DFT results

We ran DFT (r2SCAN) on Ti<sub>5</sub>O<sub>2</sub> (C2/c, monoclinic) and found that its volume is 13 Å³ per atom.

When BiInS<sub>2</sub> (R-3m, rhombohedral) is calculated with hybrid DFT (HSE06), the calculated least direct gap is 0.24 eV and the density is 6.08 g/cm³.

We ran BEEF-vdW, on RPBE's structures on a La<sub>2</sub>MoN<sub>3</sub>(0 0 1) slab (Immm, orthorhombic) and found that its adsorption energy of O by BEEF-vdW is -1.15 eV.

When Mg<sub>2</sub>NbN<sub>3</sub> (C2/c, monoclinic) is calculated with DD-RSH-CAM with spin-orbit coupling, the calculated band gap is 2.8 eV.

When BaRu<sub>4</sub>Sb<sub>12</sub> (Im-3, cubic) is calculated with r2SCAN, with faces that a learned potential relaxed and DFT didn't, the formation energy of a 5 nm particle, from slabs that a learned potential relaxed and DFT didn't is -0.163 eV per atom.

When KIrS2 (R-3m) is calculated with DFT (r2SCAN), the shear modulus is 45 GPa and the Young's modulus is 113 GPa.

We ran DFT (r2SCAN) on a C11b Zr<sub>2</sub>Pd(1 0 3) slab and found that its surface energy is 1.6 J/m².

When Ag<sub>8</sub>Cu<sub>8</sub>Hg<sub>8</sub>CrGe<sub>7</sub>S<sub>32</sub> (I-4, tetragonal) is calculated with hybrid DFT (HSE06), the calculated band gap is 1.2 eV.

We ran the study of doping limits (r2SCAN, against HSE06's band edges) on Ga<sub>2</sub>SnTe (I-42d, tetragonal) and found that its n-type doping limit below the conduction-band bottom is 0.05 eV and its p-type doping limit above the valence-band top is -0.13 eV.

When Sr<sub>16</sub>Co<sub>7</sub>MnTe<sub>8</sub>O<sub>48</sub> (P-1, triclinic) is calculated with r2SCAN+U, the shear modulus is 58 GPa and the Young's modulus is 153 GPa.

We ran the study of adsorption in HSE06 (starting from r2SCAN's structures) on a SrLaInO<sub>4</sub>(1 0 0) slab (Pca2<sub>1</sub>, orthorhombic) and found that its adsorption energy of F by HSE06 is 0.443 eV.

When YCu6Si2 (P4/mmm) is calculated with DFT (r2SCAN), the energy of the cheapest swap of two unlike atoms is 0.46 eV.

When Sc3Ir4Zn (P4/mmm) is calculated with DFT (r2SCAN), the volume is 16 Å³ per atom.

We ran DFT (r2SCAN) on Sc<sub>3</sub>RuC<sub>4</sub> (Immm, orthorhombic) (face: (1 1 2)) and found that its surface energy of the lowest termination of (112) is 1.69 J/m².

We ran DFT (r2SCAN) on the (102) surface of Rh4SnSb (Pmc21) (remark: on the Rh2Sn side of (102), next to Rh) and found that its barrier to splitting gaseous H2O in r2SCAN is 0.36 eV, its barrier to splitting adsorbed H2O in r2SCAN is 0.92 eV, its transition-state energy for splitting H2O in r2SCAN is 0.364 eV and its energy of H2O's fragments side by side in r2SCAN is -0.48 eV.

When the (010) surface of WMo (Cmmm) is calculated with RPBE (remark: on (010), nearest to Mo), the barrier to splitting gaseous N2 in RPBE is 0.05 eV.

When Hg<sub>7</sub>Cd<sub>24</sub>TaTe<sub>32</sub> (P-42m, tetragonal) is calculated with r2SCAN+rVV10, the density is 6.25 g/cm³, the energy above competing phases is 52 meV/atom, the cohesive energy is 2.35 eV/atom and the states at Fermi level is 0.08 per eV per atom.

We ran DFT (r2SCAN) on a TlGa<sub>15</sub>Mo<sub>8</sub>O<sub>48</sub>(0 0 1) slab (Fmm2, orthorhombic) and found that its surface energy is 1.2 J/m².

When KY<sub>4</sub>Cu<sub>3</sub>W<sub>8</sub>O<sub>32</sub> (C2, monoclinic) is calculated with hybrid DFT (HSE06), the volume is 13 Å³ per atom.

We ran r2SCAN+rVV10 on Gd2W4O15 (P21/c) (remark: the magnetic order is undecided) and found that its net magnetic moment is 0.0 μB per atom.

When Co<sub>4</sub>Al<sub>3</sub>Si (Im-3m, cubic) is calculated with DFT (r2SCAN), the shear modulus is 131 GPa and the Young's modulus is 322 GPa.

When BaSr<sub>3</sub>Hf<sub>4</sub>O<sub>12</sub> (Pm, monoclinic) is calculated with hybrid DFT (HSE06), the volume is 14 Å³ per atom.

We ran B3LYP on NaMg31Ge16 (I-43m) and found that its density is 3.03 g/cm³ and its energy above competing phases is 10 meV/atom.

When Th2Fe2Ge2N (C2/m) is calculated with DFT (r2SCAN), the volume is 18 Å³ per atom.